Simulation summary

Crystal, Symmetry, Theory, Result
monoclinic Li1 Pt2 Ta1, "Cm, no. 8", r2SCAN, incompressibility 96 GPa
NaY(CO3)2, Pmc21, r2SCAN, ρ_calc 3.56 g cm⁻³; E_coh 6.02 eV/atom
Na2MnH2O, Cc, HSE06, calculated E_g 3.36 eV
orthorhombic Au1 Bi1 Na2, "Cmcm, no. 63", PBE, calculated smallest valence-to-conduction band separation at the same k-point 0.32 eV
orthorhombic Na1 Rb1 Te1, "Pbca, no. 61", r2SCAN, ρ_calc 3.61 g cm⁻³; energy relative to the most stable decomposition products 45 meV/atom; E_coh 2.53 eV/atom
orthorhombic Ga2 Zn1 Zr5, "Cmcm, no. 63", r2SCAN, ΔH_f -0.43 eV/atom
Pt3Th2Cl14, C2/m, PBE, ρ_calc 3.20 g cm⁻³; energy relative to the most stable decomposition products -6 meV/atom; E_coh 3.97 eV/atom
tetragonal ordered K0.5Na0.5F, "I4_1/amd, no. 141", HSE06, calculated smallest valence-to-conduction band separation at the same k-point 8.04 eV; ρ_calc 2.57 g cm⁻³; energy relative to the most stable decomposition products 50 meV/atom
LiCr2F6, C2/c, r2SCAN, ΔH_f -3.00 eV/atom
orthorhombic K2 Po1 Te2, "Cmce, no. 64", HSE06, calculated E_g 0.96 eV
trigonal La1 Lu1 O4 Rb2, "P-3m1, no. 164", r²SCAN+rVV10, ρ_calc 6.40 g cm⁻³; energy relative to the most stable decomposition products 51 meV/atom; E_coh 5.61 eV/atom
monoclinic Bi5 La3 O8 Te4, "Cm, no. 8", r²SCAN+D4, ρ_calc 8.36 g cm⁻³; energy relative to the most stable decomposition products 36 meV/atom